crystal; space group; system; functional; remark; result
Hf3Nb2C3N2(110); #139; 9.0 Å film; GGA-PBEsol; -; DOS within ~0.2 eV of E_F 0.289 states/eV per atom
Mn2Ge(100); #139; 8.8 Å film; r²SCAN; -; "DOS within ~0.2 eV of E_F 0.655 states/eV per atom; spin polarization near the Fermi level -42.06 %"
Ta3Mo; -; (001) film, about 11 Å thick ({332} on the underlying cubic axes), with Nb for the outermost Ta; LDA; -; DOS within ~0.2 eV of E_F 0.895 states/eV per atom
Zr4GeC2S; #187; -; r2SCAN+D3(BJ); -; DOS within ~0.2 eV of E_F 0.361 states/eV per atom
SrLaPd2As2; P-3m1; (11-20) surface, 4.3 Å film; GGA-PBEsol; -; DOS within ~0.2 eV of E_F 1.316 states/eV per atom
Mg3La3Au2In(10-10); #189; 13.1 Å film; GGA-PBEsol; -; DOS within ~0.2 eV of E_F 0.777 states/eV per atom
LaRuIrP2; #129; -; SOGGA; -; DOS within ~0.2 eV of E_F 0.360 states/eV per atom
GaAlBi2; R3m; (11-20) surface, 6.7 Å film; r²SCAN; -; DOS within ~0.2 eV of E_F 0.073 states/eV per atom
ZrAg5(110); #123; 4.1 Å film; HSE; doubtful; DOS within ~0.2 eV of E_F 0.650 states/eV per atom
Rb2IrO2F4; #12; -; LDA; -; "DOS within ~0.2 eV of E_F 0.552 states/eV per atom; spin polarization near the Fermi level 96.00 %; maximum site-projected spin moment 0.394 Bohr magnetons"
RuIr2Co2(10-10); #164; 4.6 Å film; LDA; -; "DOS within ~0.2 eV of E_F 1.509 states/eV per atom; spin polarization near the Fermi level -35.99 %; maximum site-projected spin moment 1.842 Bohr magnetons"
V2Fe3Al; P4/mmm; -; AM05; -; "DOS within ~0.2 eV of E_F 0.852 states/eV per atom; spin polarization near the Fermi level 49.65 %; maximum site-projected spin moment 0.749 Bohr magnetons"
MoPd3(11-20); #166; 6.9 Å film; GGA-PBEsol; -; DOS within ~0.2 eV of E_F 1.139 states/eV per atom
MoO2; -; (110) film, about 10 Å thick, with Se for the outermost O; r²SCAN; -; DOS within ~0.2 eV of E_F 0.495 states/eV per atom
Pd3Au(100); #139; 5.9 Å film; r2SCAN+SOC; -; DOS within ~0.2 eV of E_F 1.576 states/eV per atom
Ti3Pd4In2; #164; -; r²SCAN; -; "DOS within ~0.2 eV of E_F 0.771 states/eV per atom; spin polarization near the Fermi level 15.43 %; maximum site-projected spin moment 0.893 Bohr magnetons"
TaNi2Ga; #225; -; r²SCAN; -; "DOS within ~0.2 eV of E_F 0.513 states/eV per atom; mean carrier speed at the Fermi energy 3.910 10⁵ m/s"
Ir2Pt(0001); #164; 20.0 Å film; HSE; -; DOS within ~0.2 eV of E_F 0.948 states/eV per atom
Hf2Sn; I4/mmm; -; GGA-PBEsol; -; "DOS within ~0.2 eV of E_F 0.504 states/eV per atom; mean carrier speed at the Fermi energy 3.319 10⁵ m/s"
L12 Pt3Sn(111); #221; 4.6 Å film; mTASK; -; DOS within ~0.2 eV of E_F 0.950 states/eV per atom
VCo2NiSi5(11-20); #156; 5.6 Å film; r²SCAN; doubtful: the cells may differ in a second way, such as a distortion that only some of them made, so their differences needn't come from the stated change; DOS within ~0.2 eV of E_F 0.587 states/eV per atom
TaMo; P4mm; (110) surface, 4.5 Å film; r²SCAN; doubtful; DOS within ~0.2 eV of E_F 1.219 states/eV per atom
BiSb3Te6(100); #44; 8.7 Å film; GGA-PBEsol; doubtful; DOS within ~0.2 eV of E_F 0.369 states/eV per atom
MgHfAs2; R3m; (11-20) surface, 9.5 Å film; r²SCAN; -; DOS within ~0.2 eV of E_F 0.159 states/eV per atom
Au4Ag5(110); #139; 6.1 Å film; r²SCAN; doubtful: the k-mesh, or the interpolation on it, may be too coarse; DOS within ~0.2 eV of E_F 0.316 states/eV per atom
Hf2TaGe2(101); #127; 9.8 Å film; GAM; -; DOS within ~0.2 eV of E_F 0.587 states/eV per atom
Ni4Zn; I4/m; -; PBEsol+SOC; -; "DOS within ~0.2 eV of E_F 1.286 states/eV per atom; maximum site-projected spin moment 0.304 Bohr magnetons; largest magnitude of the atomic orbital moment μ_L 0.024 Bohr magnetons"
Co2Zn2Ga(100); #127; 5.9 Å film; GGA-PBEsol; -; "DOS within ~0.2 eV of E_F 0.931 states/eV per atom; spin polarization near the Fermi level -57.01 %; maximum site-projected spin moment 1.287 Bohr magnetons"
AuAl(100); #62; 6.2 Å film; r2SCAN+SOC; -; DOS within ~0.2 eV of E_F 0.387 states/eV per atom
CaCoSi; P4/nmm; -; HSE; -; DOS within ~0.2 eV of E_F 0.388 states/eV per atom
Ta2Ni3Ge; P63/mmc; (10-10) surface, 4.2 Å film; r²SCAN; -; DOS within ~0.2 eV of E_F 1.181 states/eV per atom
Hf2Nb2CN2(100); #44; 11.0 Å film; GGA-PBEsol; -; DOS within ~0.2 eV of E_F 0.442 states/eV per atom